Simulation summary

Calculations on a thin film exposing the (100) face of KGeF3 (thickness: approx. 14 Å, indexing: ordered cell) with hybrid DFT (HSE06) yield an ionization potential of 5.83 eV.
Calculations on arsenic replacing antimony in Ti2SbS [R3m] (1 in every 16 substituted) with DFT (PBEsol) yield a density of states within about 0.4 eV of the Fermi level of 0.673 states/eV per atom.
Calculations on a neutral hydrogen interstitial in Ag4CuIn [Cm] (36-atom supercell, referenced to the pure elements) with vdW-DF2 (remark: doubtful: it includes the strain energy of another functional's geometry) yield a defect formation energy of 0.88 eV.
With LAK, we obtain for ZrIr2Ni [P4/mmm] (remark: doubtful: it includes the strain energy of another functional's geometry) an energy of formation of -0.66 eV per atom.